Simulation summary

r²SCAN gives a (110) film of Rh8Pt (about 11 Å thick ({100} on the underlying cubic axes), with Co for the outermost Rh) a computed band gap of 0.00 eV.

r²SCAN+D4 gives a neutral Cl vacancy in SbTeCl in P3m1 (27-atom cell) a computed largest eigenvalue gap in the neighborhood of the Fermi level of 0.315 eV and a computed HOMO-LUMO energy gap ΔE_HL of 0.000 eV.

PET-OMat-S (machine-learned potential) gives a neutral Sn vacancy (VSn) in cubic Ti6PdSn in Pm-3 (32-atom cell, from the pure elements) a formation energy of 3.62 eV.

r²SCAN gives a Cl-for-Se substitution (ClSe) (next to 1 In and 3 Zn) in rhombohedral Zn3InAlSe6 in R3 (1 in 18) a computed largest eigenvalue gap in the neighborhood of the Fermi level of 1.183 eV and a computed HOMO-LUMO energy gap ΔE_HL of 0.157 eV.

r²SCAN gives neutral Ir on the Al site (IrAl) (site 1 of 3) in tetragonal La2IrAu3Al4 in P-4m2 (30-atom cell) a density of states N(E) averaged over approximately E_F ± 0.4 eV of 0.584 states/eV per atom.

r²SCAN predicts that a neutral P-on-Al antisite in Ga2Al2P3Sb in C2 (32-atom cell) has a total magnetization of the cell of 0.004 Bohr magnetons and a largest atomic spin magnetic moment of 0.000 Bohr magnetons.

WC predicts that a P-for-Sb substitution (PSb) in a sheet of BiSbSeTe2 (1 in 7) (remark: doubtful) has an ionization potential (IP) of 5.03 eV.

r²SCAN+SOC gives tetragonal BaRhB in P4/nmm (remark: doubtful: it includes the strain energy of another functional's geometry) a ΔE_f of -0.47 eV per atom.

r²SCAN+SOC predicts that a Li-for-Mg substitution (LiMg) (next to 2 Ir, 5 La, 4 Mg and 1 Rh) in orthorhombic Mg4La2IrRh in Amm2 (1 in 12) has a density of states N(E) averaged over approximately E_F ± 0.4 eV of 0.620 states/eV per atom.

GGA-PBEsol predicts that the (010) face of monoclinic Y2NiSi2 in C2/m (8.3 Å film) has a surface energy σ of 1.80 J m-2.

DFT-LDA gives neutral vanadium on the Br site (next to 3 V) in a sheet of V2CdBr6 (27-atom cell) (remark: not the ground state; doubtful) an ionization potential (IP) of 4.82 eV.

GGA-PBEsol gives the (10-10) surface of Fe2CoNi3 in P-3m1 (6.4 Å film) a work function φ of 4.72 eV.

r²SCAN predicts that a sheet of Al2Se5 in C2/m (2 layers) has an ionization potential (IP) of 5.56 eV.

MS1 gives Co2NiTe6 in P-31m (remark: doubtful: the k-mesh, or the interpolation on it, may be too coarse) a density of states N(E) averaged over approximately E_F ± 0.2 eV of 0.387 states/eV per atom.

GGA-PBEsol gives a (110)-oriented slab of Ti3WIr2 (about 9 Å thick ({110} on the underlying cubic axes), with Co for the outermost Ir) a work function φ of 4.34 eV.

GGA-PBEsol gives an Al-for-Ga substitution (AlGa) (next to 4 As) in orthorhombic In2GaAs2Sb in Pmm2 (1 in 4) a ΔE_sub of -0.27 eV.

PBEsol+DMFT gives a (100)-oriented slab of LaCoNiAs2 (about 8 Å thick, with Nd for the outermost La) a max. long-lived d moment (PM state) of 0.467 Bohr magnetons, a maximum short-time (τ = 0) d-shell moment of 1.445 Bohr magnetons and a quasiparticle mass enhancement of 1.395.

r²SCAN gives hexagonal TiPdIn in P-62m a density of states N(E) averaged over approximately E_F ± 0.4 eV of 0.710 states/eV per atom, a polycrystalline shear modulus in the Voigt-Reuss-Hill approximation of 47.73 GPa, a Young's modulus (Voigt–Reuss–Hill average) of 127.9 GPa, an elastic stiffness constant C11 of 218.2 GPa, an elastic stiffness constant C12 of 111.4 GPa and an elastic stiffness constant C13 of 107.4 GPa.

PET-OMat-S (machine-learned potential) predicts that the (110) surface of Ga3As2Sb in Cmc21 (12.1 Å film) has a surface energy σ of 0.41 J m-2.

HSE gives a Ta-for-Te substitution (TaTe) in rhombohedral Li2SiTeO6 in R3 (1 in 7) a cell length a of 4.899 Å, a lattice constant c of 14.31 Å, an average nearest-neighbor distance at the 6-coordinate dopant site of 1.969 Å and a change in average atomic volume of 0.344 %.

r²SCAN+rVV10 predicts that a Nb-for-vanadium substitution (Nb_V) in monoclinic VP2O7 in P2_1 (1 in 4) has a total magnetization of the cell of 4 Bohr magnetons and a largest atomic spin magnetic moment of 1.225 Bohr magnetons.

r²SCAN predicts that the (100) face of tetragonal NaAg4Cl5 in I4/mmm (7.7 Å film) has a computed band gap of 1.90 eV.

r²SCAN predicts that the (101) face of tetragonal Rh2AgSn2 in P4/mbm (11.4 Å film) has a density of states N(E) averaged over approximately E_F ± 0.2 eV of 0.431 states/eV per atom.

SCAN+rVV10 predicts that a (001)-oriented slab of Fe4Zn3 (about 10 Å thick ({100} on the underlying cubic axes), with In for the outermost Zn) has a work function φ of 4.10 eV.